Computed values

Q: What does HISS give for the (110) surface of YZr<sub>2</sub>Ga (Cmcm) (8.3-Å-thick slab)?
A: The vacuum work function is 3.08 eV.

Task: estimate the SCAN+rVV10 result for the (0001) surface of Pt<sub>7</sub>Ag<sub>2</sub> (P-31m) (20.7-Å-thick slab).
Answer: vacuum work function 5.81 eV

Q: What does AM05 give for the (010) surface of Y<sub>6</sub>N<sub>5</sub>F (C2/m) (15.5-Å-thick slab)?
A: The vacuum work function is 2.12 eV.

Q: What does DFT (PBEsol) give for the (11-20) surface of La<sub>2</sub>Pd<sub>2</sub>SiAs (P-6m2) (4.3-Å-thick slab)?
A: The vacuum work function is 3.75 eV.

Q: What does HSE06 hybrid DFT give for the (001) surface of CaIn<sub>3</sub>Bi<sub>2</sub> (C2/c) (8.9-Å-thick slab) (remark: doubtful: the cells may differ in a second way, such as a distortion that only some of them made, so their differences needn't come from the stated change)?
A: The vacuum work function is 3.89 eV.

Q: What does TM give for the (100) surface of VTaC<sub>2</sub> (C2/m) (19.4-Å-thick slab)?
A: The vacuum work function is 3.92 eV.

Q: What does r2SCAN+rVV10+SOC give for the (101) surface of Sr<sub>2</sub>Cu<sub>6</sub>As<sub>5</sub> (I4/mmm) (4.1-Å-thick slab)?
A: The vacuum work function is 3.75 eV.

Q: What does HSE06 hybrid DFT give for the (110) surface of Mo<sub>4</sub>Rh<sub>5</sub>Zn (P4/mmm) (3.9-Å-thick slab)?
A: The vacuum work function is 4.47 eV.

Q: What does WC give for the (11-20) surface of Sn3SeTe2 (P-3m1) (6.5 Å film) (remark: doubtful)?
A: The vacuum work function is 4.20 eV.

Q: What does SG4 give for the (0001) surface of Sc<sub>4</sub>Co<sub>2</sub>Cu (R-3m) (14.1-Å-thick slab)?
A: The vacuum work function is 2.73 eV.

Task: estimate the DFT (PBEsol) result for the (11-20) surface of MnFe3Ni (R3m) (6.1 Å film) (remark: doubtful).
Answer: vacuum work function 4.19 eV

Task: estimate the DFT-LDA result for a (100) film of TaGeSb (film thickness ~7 Å, plane indexed on the ordered lattice).
Answer: vacuum work function 4.66 eV

Q: What does DFT (PBEsol) give for the (010) surface of Ca<sub>6</sub>O<sub>5</sub>F (C2/m) (5.1-Å-thick slab)?
A: The vacuum work function is 2.35 eV.

Q: What does HISS give for the (100) surface of SnZn<sub>2</sub>Sb<sub>2</sub> (I4cm) (16.6-Å-thick slab)?
A: The vacuum work function is 5.19 eV.

Task: estimate the r2SCAN meta-GGA result for Si<sub>Ga</sub> (site 1 of 3) in a sheet of InGa<sub>3</sub>Se<sub>4</sub> (16.7% Si substitution) (remark: doubtful).
Answer: vacuum work function 3.92 eV

Q: What does HISS give for the (010) surface of Ag<sub>2</sub>ZnF<sub>5</sub> (Cmcm) (10.8-Å-thick slab)?
A: The vacuum work function is 8.42 eV.